First-principles data

* Hf3TaMn3Fe5 (space group P3m1): r2SCAN meta-GGA plasma frequency ω<sub>p</sub> 2.09 eV, rms band velocity at the Fermi level 2.22 ×10⁵ m/s, interconnect figure of merit ρλ 27.5 ×10⁻¹⁶ Ω m², plasma frequency along the direction where it is lowest 2.00 eV, Drude plasma energy (maximum over directions) 2.26 eV, ρ<sub>0λ</sub> along the best axis 22.5 ×10⁻¹⁶ Ω m²
* Ag<sub>5</sub>MgY<sub>4</sub> (space group P4/mmm): r2SCAN meta-GGA plasma frequency ω<sub>p</sub> 4.48 eV, rms band velocity at the Fermi level 5.48 ×10⁵ m/s, interconnect figure of merit ρλ 14.5 ×10⁻¹⁶ Ω m², plasma frequency along the direction where it is lowest 4.11 eV, Drude plasma energy (maximum over directions) 4.66 eV, ρ<sub>0λ</sub> along the best axis 13.3 ×10⁻¹⁶ Ω m²
* ordered Mg<sub>0.5</sub>Zn<sub>0.5</sub>Pd<sub>3</sub> (space group P4/mmm): r2SCAN meta-GGA plasma frequency ω<sub>p</sub> 5.47 eV, rms band velocity at the Fermi level 4.09 ×10⁵ m/s, interconnect figure of merit ρλ 8.17 ×10⁻¹⁶ Ω m², plasma frequency along the direction where it is lowest 5.32 eV, Drude plasma energy (maximum over directions) 5.55 eV, ρ<sub>0λ</sub> along the best axis 8.02 ×10⁻¹⁶ Ω m²
* TiRh4Zn3 (space group P4/mmm): r2SCAN meta-GGA plasma frequency ω<sub>p</sub> 4.54 eV, rms band velocity at the Fermi level 5.62 ×10⁵ m/s, interconnect figure of merit ρλ 14.0 ×10⁻¹⁶ Ω m², plasma frequency along the direction where it is lowest 4.38 eV, Drude plasma energy (maximum over directions) 4.61 eV, ρ<sub>0λ</sub> along the best axis 13.4 ×10⁻¹⁶ Ω m²
* PdTa<sub>2</sub> (space group Fmmm): r2SCAN meta-GGA plasma frequency ω<sub>p</sub> 5.79 eV, rms band velocity at the Fermi level 5.42 ×10⁵ m/s, interconnect figure of merit ρλ 8.44 ×10⁻¹⁶ Ω m², plasma frequency along the direction where it is lowest 4.92 eV, Drude plasma energy (maximum over directions) 6.93 eV, ρ<sub>0λ</sub> along the best axis 5.37 ×10⁻¹⁶ Ω m²
* TaNiP (space group Pnma): r2SCAN meta-GGA plasma frequency ω<sub>p</sub> 2.25 eV, rms band velocity at the Fermi level 4.43 ×10⁵ m/s, interconnect figure of merit ρλ 44.6 ×10⁻¹⁶ Ω m², plasma frequency along the direction where it is lowest 2.16 eV, Drude plasma energy (maximum over directions) 2.32 eV, ρ<sub>0λ</sub> along the best axis 43.2 ×10⁻¹⁶ Ω m²
* Al<sub>2</sub>Au<sub>9</sub>Sr (space group I4<sub>1</sub>/amd): r2SCAN meta-GGA plasma frequency ω<sub>p</sub> 4.52 eV, rms band velocity at the Fermi level 6.70 ×10⁵ m/s, interconnect figure of merit ρλ 17.5 ×10⁻¹⁶ Ω m², plasma frequency along the direction where it is lowest 4.36 eV, Drude plasma energy (maximum over directions) 4.84 eV, ρ<sub>0λ</sub> along the best axis 15.4 ×10⁻¹⁶ Ω m²
* Cr<sub>2</sub>VW (space group P4/mmm): r2SCAN meta-GGA plasma frequency ω<sub>p</sub> 5.96 eV, rms band velocity at the Fermi level 6.06 ×10⁵ m/s, interconnect figure of merit ρλ 9.32 ×10⁻¹⁶ Ω m², plasma frequency along the direction where it is lowest 5.94 eV, Drude plasma energy (maximum over directions) 6.01 eV, ρ<sub>0λ</sub> along the best axis 9.18 ×10⁻¹⁶ Ω m²
* Al<sub>7</sub>Ba<sub>2</sub>Si (space group P-4m2): r2SCAN meta-GGA plasma frequency ω<sub>p</sub> 4.19 eV, rms band velocity at the Fermi level 8.04 ×10⁵ m/s, interconnect figure of merit ρλ 24.6 ×10⁻¹⁶ Ω m², plasma frequency along the direction where it is lowest 1.36 eV, Drude plasma energy (maximum over directions) 5.04 eV, ρ<sub>0λ</sub> along the best axis 17.4 ×10⁻¹⁶ Ω m²
* CaGaMgPt (space group Amm2): r2SCAN meta-GGA plasma frequency ω<sub>p</sub> 3.99 eV, rms band velocity at the Fermi level 5.90 ×10⁵ m/s, interconnect figure of merit ρλ 19.0 ×10⁻¹⁶ Ω m², plasma frequency along the direction where it is lowest 3.14 eV, Drude plasma energy (maximum over directions) 5.02 eV, ρ<sub>0λ</sub> along the best axis 11.7 ×10⁻¹⁶ Ω m²
* Ni2In-type CoMnSi (space group P6<sub>3</sub>/mmc): r2SCAN meta-GGA plasma frequency ω<sub>p</sub> 3.53 eV, rms band velocity at the Fermi level 3.63 ×10⁵ m/s, interconnect figure of merit ρλ 17.6 ×10⁻¹⁶ Ω m², plasma frequency along the direction where it is lowest 1.37 eV, Drude plasma energy (maximum over directions) 4.22 eV, ρ<sub>0λ</sub> along the best axis 12.7 ×10⁻¹⁶ Ω m²
* Al<sub>4</sub>Ni<sub>15</sub>Pt (space group P4/mmm): r2SCAN meta-GGA plasma frequency ω<sub>p</sub> 3.28 eV, rms band velocity at the Fermi level 2.42 ×10⁵ m/s, interconnect figure of merit ρλ 14.3 ×10⁻¹⁶ Ω m², plasma frequency along the direction where it is lowest 2.56 eV, Drude plasma energy (maximum over directions) 3.59 eV, ρ<sub>0λ</sub> along the best axis 12.1 ×10⁻¹⁶ Ω m²
* Ag<sub>5</sub>Ca<sub>2</sub>Zn<sub>5</sub> (space group Pmmm): r2SCAN meta-GGA plasma frequency ω<sub>p</sub> 6.41 eV, rms band velocity at the Fermi level 8.50 ×10⁵ m/s, interconnect figure of merit ρλ 11.0 ×10⁻¹⁶ Ω m², plasma frequency along the direction where it is lowest 5.60 eV, Drude plasma energy (maximum over directions) 7.24 eV, ρ<sub>0λ</sub> along the best axis 9.22 ×10⁻¹⁶ Ω m²
* Al<sub>3</sub>FeRu<sub>2</sub> (space group P4/mmm): r2SCAN meta-GGA plasma frequency ω<sub>p</sub> 3.76 eV, rms band velocity at the Fermi level 4.65 ×10⁵ m/s, interconnect figure of merit ρλ 18.0 ×10⁻¹⁶ Ω m², plasma frequency along the direction where it is lowest 3.49 eV, Drude plasma energy (maximum over directions) 3.89 eV, ρ<sub>0λ</sub> along the best axis 16.3 ×10⁻¹⁶ Ω m²
* As<sub>4</sub>Co<sub>6</sub>In (space group P-6m2): r2SCAN meta-GGA plasma frequency ω<sub>p</sub> 1.56 eV, rms band velocity at the Fermi level 1.49 ×10⁵ m/s, interconnect figure of merit ρλ 33.0 ×10⁻¹⁶ Ω m², plasma frequency along the direction where it is lowest 1.44 eV, Drude plasma energy (maximum over directions) 1.62 eV, ρ<sub>0λ</sub> along the best axis 30.9 ×10⁻¹⁶ Ω m²
* IrO<sub>6</sub>Sr<sub>2</sub>Zr (space group P2<sub>1</sub>/c): r2SCAN meta-GGA plasma frequency ω<sub>p</sub> 1.91 eV, rms band velocity at the Fermi level 2.28 ×10⁵ m/s, interconnect figure of merit ρλ 32.6 ×10⁻¹⁶ Ω m², plasma frequency along the direction where it is lowest 1.86 eV, Drude plasma energy (maximum over directions) 1.98 eV, ρ<sub>0λ</sub> along the best axis 30.5 ×10⁻¹⁶ Ω m²